With r2SCAN, we obtain for Ca3Al2Ge3 (Pnma, No. 62) a volume of 22.8 Å³/atom. With r2SCAN+U+rVV10, we obtain for C6H14Cr3N2O10 (P-1, No. 2) a formation energy of -0.69 eV/atom.